Computed values

- YZrRh (Pnma): DFT (r2SCAN) wavelength of the dip in R(λ) 520 nm, R at the reflectance dip 42 %
- Ni2AsTe2 (P63/mmc): r²SCAN+rVV10 wavelength of the dip in R(λ) 620 nm, R at the reflectance dip 59 %
- Tm6FeSb2 (P-62m): r²SCAN+rVV10 wavelength of the dip in R(λ) 440 nm, R at the reflectance dip 38 %
- TiTeSe (P3m1): r²SCAN+rVV10 wavelength of the dip in R(λ) 460 nm, R at the reflectance dip 32 %